GW (G0W0@PBE) predicts that InAlN2 [#115] (P = 1.5 GPa) has a calculated band-gap energy of 2.15 eV. Experimentally, Al0.5In0.5N (alloy, wurtzite, P63mc) has an optical gap of 2.56 eV (film, sputtered on sapphire, degenerate n-type 10^20-10^21 cm-3, Burstein-Moss shifted).